Q: What does harmonic transition-state theory on rev-vdW-DF2 give for the reaction NH3* → NH2* + H* on Rh(111) precovered with 9.9 CO per nm² (1.01 nm² cell) (remark: this method missed its lab check on clean surfaces' barriers)?
A: The log10 k_f(200 °C) in s⁻¹ is -5.0, the log10 k_f(300 °C) in s⁻¹ is -1.8, the log10 k_f(400 °C) in s⁻¹ is 0.5, the log10(k_rev/s⁻¹) at 300 °C, per site at unit coverages is 6.8 and the log10(reaction probability per collision from the gas) at 300 °C, site blocking by the layer ignored is -5.8.

Task: estimate the ωB97M-V//ωB97X-D3(BJ) result for the gas-phase dissociation LaCp2(SH)⁻ → LaCp2⁻ + SH (remark: not checked against measurements; a ground state's spin is unsure; spin-contaminated).
Answer: dissociation energy at 0 K 4.26 eV

Q: What does DFT-HSE06 give for a missing arsenic atom near the interface of In₀.₅Al₀.₅As coherently grown on In₀.₅Ga₀.₅As(001) (6.6 Å into the In0.5Ga0.5As from interface 1, at a site bonded to 2 Ga + 2 In, Fermi level at the VBM of In0.5Ga0.5As, against grey As) (remark: one site in one model; not converged with the cell's size; not checked against measurements)?
A: The formation energy for a defect charge of -1 is 3.53 eV.

Q: What does r2SCAN+rVV10 give for a free-standing HfO₂ slab (parent phase: polar orthorhombic Pca21, orientation: (111), cation layers: 5) (polar axis [001], 4 added O (peroxo) per side per 45 Å² cell) (remark: not checked against measurements; the relaxation didn't fully converge; without spin, though a triplet is lower in r2SCAN+rVV10)?
A: The mean bond length of peroxide O bound to 1 cation (at the polarization's positive face) is 2.06 Å, the mean Bader charge of peroxide O bound to 1 cation (at the polarization's positive face) is -0.48 e, the mean bond length of peroxide O bound to 2 cations (at the polarization's positive face) is 2.20 Å, the mean Bader charge of peroxide O bound to 2 cations (at the polarization's positive face) is -0.58 e, the mean bond length of peroxide O bound to 3 cations (at the polarization's positive face) is 2.20 Å and the mean Bader charge of peroxide O bound to 3 cations (at the polarization's positive face) is -0.77 e.

Q: What does ωB97M-V/SMD//B3LYP-D4 with 12 explicit outer waters give for the aqueous equilibrium [Sb(C2H4NO2)(OH)2(H2O)] + C2H5NO2 ⇌ [Sb(C2H4NO2)2(OH)(H2O)] + H2O (ligand, in any protonation state: glycinate) (remark: not checked against measurements, and ωB97M-V/SMD's mean absolute error on binding constants is 2.5 log units; a species may have a lower form)?
A: The base-10 logarithm of the equilibrium constant at 25 °C is 1.9 and the Δ_rG° at 25 °C is -11.1 kJ mol⁻¹.

Task: estimate the DFT-HSE06 result for Ni_Ge in Ge4 S3 Se1 [P-1] (alloy with ordered site occupancy, 2i crystallographic site with 3 adjacent sulfur atoms, 2.44 Å away on average) (remark: this method missed its lab check on levels).
Answer: zero-phonon line for electron capture in charge state 0 1.04 eV, relaxation energy for electron capture in charge state 0 0.29 eV, mean energy of the phonons coupled to electron capture by a center of charge 0 24 meV, S (Huang–Rhys, lower bound) for e⁻ capture at q = 0 11.7, classical energy barrier to non-radiative electron capture by the defect in charge state 0 0.49 eV and emission peak energy for radiative electron capture in charge state 0 0.75 eV

Task: estimate the harmonic transition-state theory on RPBE//rev-vdW-DF2 result for the step MoF₅* + H* → MoF₄* + HF* on Mo₅Si₃(110) with Si termination (remark: a much lower path may exist).
Answer: log10 of the forward rate coefficient in s⁻¹ per surface site at 200 °C, for unit coverages of the reactants -10.4, log10 of the forward rate coefficient in s⁻¹ per surface site at 300 °C, for unit coverages of the reactants -6.2, log10 of the forward rate coefficient in s⁻¹ per surface site at 400 °C, for unit coverages of the reactants -3.3 and log10(k_rev/s⁻¹) at 300 °C, per site at unit coverages -0.1

Task: estimate the B3LYP-D4/C-PCM result for the second transition state in the aqueous oxidation of the Si-C bond of Si(OSiH3)2(OH)-CH3 (a cluster model of a low-k organosilicate) by peracetic acid (3 further explicit waters, etchant at 1 mol/L, multistep oxidation; at this point: C-O forms, Si-C breaks, O-O breaks and 3 H transfers).
Answer: d(Si–C) for the bond to the leaving group 2.037 Å and imaginary frequency (absolute value) 516 1/cm

Task: estimate the harmonic transition-state theory on rev-vdW-DF2 result for the reaction Ru(C2H5)Cp(CO)2* → RuCp(CO)2* + C2H5* on Ru(10-15) precovered with 8.9 NH per nm² (1.69 nm² cell) (remark: this method missed its lab check on clean surfaces' barriers; may be too fast, as any rise to the separated fragments isn't counted).
Answer: log10 k_f(200 °C) in s⁻¹ -4.1, log10 k_f(300 °C) in s⁻¹ -1.1, log10 k_f(400 °C) in s⁻¹ 1.0 and log10(reaction probability per collision from the gas) at 300 °C, site blocking by the layer ignored -7.0

Task: estimate the transition-state theory on ωB97M-V//r2SCAN+rVV10 result for the reaction O-H* + Mn(iPr-amd)2 → O-Mn(iPr-amd)* + HiPr-amd (first ligand exchange; iPr-amd = N,N'-diisopropylacetamidinato) on α-cristobalite SiO₂(101) with single silanols (one OH per surface Si) at 4.9 per nm² (A = 1.63 nm² per surface cell) (remark: r2SCAN+rVV10 missed its lab check on barriers; a lower path may exist; a second program differs on some of this step's energies; the products lie above the transition state).
Answer: common logarithm of the rate constant in s⁻¹ for the adsorbed reactant to cross the barrier at 100 °C 11.4, common logarithm of the rate constant in s⁻¹ for the adsorbed reactant to cross the barrier at 200 °C 11.7, common logarithm of the rate constant in s⁻¹ for the adsorbed reactant to cross the barrier at 300 °C 11.9 and common logarithm of the rate constant in s⁻¹ for the adsorbed reactant to cross the barrier at 400 °C 12.1

Task: estimate the rev-vdW-DF2 result for the reaction SiH3Cl* → SiH2Cl* + H* on Si-terminated PtSi(011) (axes b < a < c) precovered with 17.7 Pt per nm² (1.58 nm² cell) (remark: this method missed its lab check on clean surfaces' barriers; an adsorbed state may be short-lived; the path may rise further; only an estimate, as no saddle converged; further bonds break past the saddle; the top lies below the separated reactants or products).
Answer: reverse barrier referenced to the products adsorbed separately 1.23 eV

Q: What does DFT-HSE06 give for the Be_Ga–Mg_Ga complex in wurtzite gallium(III) nitride (charge -1, spin 1/2, about C1 symmetry, nucleus: Mg with 4 N at 2.01 to 2.21 Å, part of the defect, 2.21 Å from the atom with the most spin) (remark: the isotropic part lacks core polarization)?
A: The smallest-magnitude principal value of the ²⁵Mg hyperfine tensor is -0.85 MHz, the ²⁵Mg principal hyperfine coupling constant of intermediate magnitude is 5.61 MHz and the magnesium-25 hyperfine interaction along the principal axis of strongest coupling is 5.61 MHz.

Task: estimate the DFT-r2SCAN result for polar orthorhombic (Pca21) ZrO₂ with Be on 3.12% of the cation sites and compensating vacancies on 1.56% of the O sites ((001) thin film, in-plane biaxial strain 0%, one Zr₃₁BeO₆₃ quasirandom supercell, homogeneous ferroelectric switching with the path passing through the tetragonal polymorph) (remark: not checked against measurements).
Answer: polarization switching barrier 22.5 meV per formula unit, end-point energy difference of the switching path (final minus initial) at fixed dopant arrangement 4.7 meV per formula unit and P_s = ΔP/2 along the c axis 46.5 μC/cm²

Q: What does DFT-r2SCAN give for sphalerite-structure AlN:(Sr,Hf) with 16.7 at.% Sr and 16.7 at.% Hf relative to all cations (σ = 0, single SQS configuration, Al₃₂Sr₈Hf₈N₄₈) (remark: not checked against measurements)?
A: The lattice constant a is 4.650 Å.

Task: estimate the RPBE//r2SCAN+rVV10 result for the reaction BH2* + H* → BH* + H2(g) (elimination from an adsorbed fragment; the group's H leaves with the other site's H) at two neighbouring atoms of a step's edge (Si-BH2 and Si-H) on 2×1-reconstructed Si(001) with unrebonded SB steps, otherwise H-terminated (A = 4.73 nm² per surface cell) (remark: not checked against measurements).
Answer: reaction energy including product desorption, at the best site found 1.31 eV

Task: estimate the DFT-r2SCAN result for a Ga atom (bonded to 5 O; to 6 O without the defect; 1.99 Å from the defect) at an O vacancy (charge 0; the missing O was bonded to 1 In and 3 Ga; nearest metals Ga at 1.5 Å, Ga at 2.0 Å, Ga at 2.4 Å, In at 2.5 Å and Ga at 3.2 Å) in amorphous In-Ga-Zn-O (In:Ga:Zn = 1:4:1) (remark: not checked against measurements; a learned potential made the glass; with the core hole its sign may differ).
Answer: initial-state Ga 1s binding energy relative to the average for gallium in the defect-free film -0.24 eV and change in the atom's initial-state Ga 1s binding energy on introducing the defect 0.30 eV

Q: What does r2SCAN on r2SCAN+rVV10 geometries give for a surface Al atom (bonded to 5 O; 1.4 Å below the adsorbate-free surface's top heavy atom) beside intact adsorbed NbCl5 on hydroxylated α-Al2O3(0001), with 15.3 bridging OH per nm² (coverage 0.73 per nm²) (remark: a bond of the surface opens)?
A: The net Bader charge of the aluminum atom in the ground state is 2.50 e and the Bader charge of Al with the core hole (hole charge included) is 2.96 e.

Task: estimate the DFT-HSE06 result for a vanadium-on-Si substitution in sinoite (disilicon dinitride oxide) (remark: this method missed its lab check on levels).
Answer: photoluminescence linewidth at 300 K for recombination of a conduction-band electron with the defect in charge state 0 0.78 eV

Q: What does transition-state theory on rev-vdW-DF2//r2SCAN+rVV10 give for the reaction N-H* + B(OiPr)3 → N-B(OiPr)2* + iPrOH (first ligand exchange) on β-Si₃N₄(0001) terminated with 6.0 NH₂ and 6.0 NH groups per nm² (in-plane supercell area of 1.50 nm²) (remark: r2SCAN+rVV10 missed its lab check on barriers; a higher saddle may lie on the way)?
A: The lg(k/s⁻¹) for passage over the barrier from the adsorbed state at 100 °C is -4.6, the lg(k/s⁻¹) for passage over the barrier from the adsorbed state at 200 °C is -1.0, the lg(k/s⁻¹) for passage over the barrier from the adsorbed state at 300 °C is 1.4 and the lg(k/s⁻¹) for passage over the barrier from the adsorbed state at 400 °C is 3.0.

Q: What does r2SCAN+rVV10//rev-vdW-DF2 give for the reaction SiH2I2* → SiHI2* + H* on Si-terminated IrSi(011) (axes b < a < c) precovered with 2.5 CH2CHCH2 per nm² (in-plane cell area 1.57 nm²) (remark: not checked against measurements; it may split as it lands; the layer rearranges into a higher form than its reference, and a lower one may exist)?
A: The Δ_rE for separately adsorbed species is -1.97 eV.

Task: estimate the HISS result for a Si dangling bond (backed by three N) with As in place of the Si near the interface of Si3N4 on the polar faces of Al0.25Ga0.75N (5.1 Å into the amorphous Si3N4 from interface 2, the N face, (000-1), of Al0.25Ga0.75N against Si3N4) (remark: one site in one model; the same calculation in HSE06 missed its lab check).
Answer: energy of the 0/-1 transition level relative to the valence-band edge of Al₀.₂₅Ga₀.₇₅N 3.52 eV and energy of the -1/-2 transition level relative to the valence-band edge of Al₀.₂₅Ga₀.₇₅N 4.13 eV

Task: estimate the ωB97M-V//ωB97X-D3(BJ) result for the gas-phase reaction Si(OCH3)3(CH2CH2CH3) + Si(OH)(OSiH3)3 → Si(OH)(OCH3)2(CH2CH2CH3) + Si(OCH3)(OSiH3)3 (second reactant: a molecular model of a lone silanol; surface modeled: silica) (remark: not checked against measurements).
Answer: Δ_rH(298 K) -4.6 kJ mol⁻¹, ΔG of reaction at 100 °C and 1 bar -7.0 kJ mol⁻¹, ΔG of reaction at 200 °C and 1 bar -7.4 kJ mol⁻¹, ΔG of reaction at 300 °C and 1 bar -7.7 kJ mol⁻¹ and ΔG of reaction at 400 °C and 1 bar -7.9 kJ mol⁻¹

Task: estimate the PBE0-D3(BJ)//ωB97X-D3(BJ) result for the gas-phase ion-pair formation e⁻ + AlCl2(NMe2) → AlCl2⁻ + NMe2⁺ (rearranged) + e⁻ (remark: not checked against measurements).
Answer: thermodynamic threshold energy at 0 K 7.44 eV

Q: What does HSE06 on r2SCAN+rVV10 geometries give for Sr-doped monoclinic Hf₀.₂₅Zr₀.₇₅O₂ (P21/c) with Sr on 3.12% of cation sites and charge-compensating vacancies on 1.56% of O sites (σ = 0, single SQS configuration, Zr₂₄Hf₇SrO₆₃) (remark: not checked against measurements)?
A: The energy relative to the polar orthorhombic Pca2_1 phase is -51.5 meV per formula unit.